{"formula": "stannite Cu2ZnSiTe4", "case": "substitutional Sn on the Te site (SnTe), substituted fraction x = 1/16", "xc": "r2SCAN+D3(BJ)-ATM", "energy of substitution [eV]": 1.8}